Compound  Space group  System  Functional  Result
Sc2HCl2  C2/m  -  DFT (r2SCAN)  absolute reflectance anisotropy between polarizations at 633 nm 14 points; mean interband contribution to Im ε between 800 and 2500 nm 4.1; ⟨σ_abs⟩/V over the 700–1350 nm band for a small sphere in H₂O 5.0 μm² per μm³; ⟨σ_abs⟩/V over the 400–700 nm band for a small sphere in H₂O 24.7 μm² per μm³
Bi2Ru2O7  Fd-3m  wavelength: 633, thickness: 10  DFT (PBEsol)  absolute reflectance anisotropy between polarizations at 633 nm 0 points; ⟨σ_abs⟩/V over the 400–700 nm band for a small sphere in H₂O 19.3 μm² per μm³; ⟨σ_abs⟩/V over the 700–1350 nm band for a small sphere in H₂O 14.74 μm² per μm³; mean interband contribution to Im ε between 800 and 2500 nm 36.3